Crystal & Case & Method & Remark & Result \\
\hline
amorphous In-Ga oxide (In:Ga = 1:2) & 13 O atoms (those within 4 Å of the defect) at an O vacancy (charge +2; the missing O was bonded to 2 In and 1 Ga; nearest metals In at 2.1 Å, Ga at 2.2 Å, In at 2.5 Å, In at 2.9 Å and In at 3.1 Å) & r²SCAN & not checked against measurements; a learned potential made the glass; includes a lasting rearrangement of the glass; without the cell's charged background, about 0.2 eV higher per unit of positive charge & mean initial-state O 1s binding-energy shift (relative to the same atoms without the defect) 0.14 eV \\
alpha-cristobalite SiO₂ (101) surface carrying 4.9 × 10¹⁴ single silanols/cm² & band of the O-H stretch of OH bonded to Si (one mode per cell) at the reacting site after the step O-HfBr3* + NH3 → O-HfBr2(NH2)* + HBr (earlier: HfBr4 binds at O-H and loses Br as HBr), lateral cell size 1.6 nm² & HSE06-D3(BJ) & not checked against measurements; the product may have lower forms & infrared intensity (per cell, field normal to the surface) 9.4 km/mol \\
SiO₂ on (110)-oriented Si & O atom (bonded to 1 Si at 1.60 Å and 1 Sb at 1.94 Å with an angle of 149°; bonded to the added Sb; 1.9 Å into the amorphous SiO2 from the interface) at a Si dangling bond (backed by two O and one Si) with Sb in place of the Si (charge 0; 1.7 Å into the amorphous SiO2 from the interface) in a stack & HSE06 ΔSCF & atoms' shifts narrowly missed their lab check; one small model of the interface & core-level O 1s binding-energy shift (relative to the same atom without the defect) -0.96 eV \\
Al(acac)(CH₃)_ad → Al(acac)_ad + CH₃_ad on platinum (111) & acac: acetylacetonate & r2SCAN+rVV10//rev-vdW-DF2 & the same calculation in rev-vdW-DF2 missed its lab check & activation barrier from the adsorbed reactant 0.16 eV \\